DFT results

## Rb2NaCeI6 (Fm-3m)
r2SCAN+U results
remark: the magnetic order is undecided
largest atomic moment: 1.02 μB
magnetisation: 0.02 T
lead of parallel spins over the best other order: 0.0 meV per magnetic atom

## ThNBr (P4/nmm), no spin
r2SCAN results
calculated least direct gap: 3.26 eV

## CoRu$_{2}$O$_{6}$ (P$\bar{3}$1m)
r2SCAN+U results
density: 6.19 g/cm³
energy above competing phases: 56 meV/atom

## TaFe6Ge6 (P6/mmm)
PBE results
energy of formation: -0.14 eV per atom

## LiDy$_{4}$CoO$_{8}$ (C2/m)
r2SCAN+U results
density: 8.88 g/cm³

## Th$_{2}$(CN$_{2}$)N$_{2}$ (P$\bar{1}$)
r2SCAN+rVV10 results
density: 8.32 g/cm³
energy above competing phases: 33 meV/atom
cohesive energy: 7.12 eV/atom

## Sr$_{2}$Lu$_{6}$O$_{11}$ (Fdd2)
HSE06 results
net moment: 0.00 μB per atom

## Er$_{2}$NiSb$_{2}$ (R3m)
r2SCAN results
remark: the crystal is unstable
energy given off on taking up O2: 9.98 eV per molecule

## Na$_{3}$AlAs$_{2}$ (Ibam)
r2SCANh results
energy of formation: -0.68 eV per atom

## LuAg2Al (Fm-3m)
r2SCAN results
shear modulus: 26 GPa
Young's modulus: 71 GPa

## KNdRu4P4 (C2/m)
PBEsol results
density: 6.90 g/cm³
states at Fermi level: 0.44 per eV per atom

## MnTiN (P4/nmm)
r2SCAN results
energy of formation: -1.21 eV per atom